DFT results

crystal, space group, system, method, CBM depth below vacuum [eV]
AlVO₃(100) surface, P1̄, "O termination above O and AlV, from the bulk band edges", hybrid DFT (HSE06), 2.81
V₂P₄S₁₃(001) surface, P1̄, "S termination above S, from the bulk band edges", hybrid DFT (HSE06), 5.18
SrLaMgTaO₆(010) surface, Pc, "2 O termination above SrMgTaO, from the bulk band edges", hybrid DFT (HSE06), 1.60
ordered Mg₀.₂₅Hg₀.₇₅Se(110) surface, P4̄3m, "Hg₂Se₂ termination above MgHgSe₂, from the bulk band edges", r2SCAN+rVV10, 5.58